Simulation summary

| compound | symmetry | method | remark | result |
|---|---|---|---|---|
| CaCo2Ga | R-3m, No. 166 | r2SCAN | - | CIELAB lightness 75; a* 1; b* 3; colour coordinate C* (CIELAB) 3 |
| NaMnF3 (sodium manganese trifluoride) | R3c, No. 161 | HSE06 | - | computed bandgap 5.09 eV |
| GaMoF6 | R-3, No. 148 | r²SCAN+U | - | electron effective mass m* 1.50 m₀ |
| Mg2Ir3P | R-3m, No. 166 | r2SCAN | - | DOS at E_F 0.39 per eV per atom |
| Y3Rh2PtIn3 | P-62m, No. 189 | r2SCAN | - | ⟨q_Bader⟩(Y) 1.68 e; ⟨q_Bader⟩(Rh) -1.67 e; ⟨q_Bader⟩(Pt) -1.65 e; ⟨q_Bader⟩(In) -0.02 e |
| PaReAl2 | P21/m | r2SCAN | - | per-atom electron population of the occupied Al(3p) states 1.9; E_F-referenced center of mass of the occupied Al 3p partial DOS -3.27 eV |
| Ca2Al3Sn | R-3m, No. 166 | r2SCAN | - | unscreened free-electron (Drude) plasma energy 5.07 eV; minimum unscreened plasma energy over polarizations 5.01 eV; lowest plasmon energy 13.15 eV; Q_LSP (−ε′/ε″) at 633 nm 0.43; opaque-surface solar absorptance α_sol 35 %; visible light transmittance of a 10 nm film 25 % |
| Pr4CuO7 | C2/m | r2SCAN | 4f levels left out | energy above hull (E_hull) 2 meV per atom; density 6.90 g/cm^3; M_tot (excl. 4f) 0.00 μB per formula unit |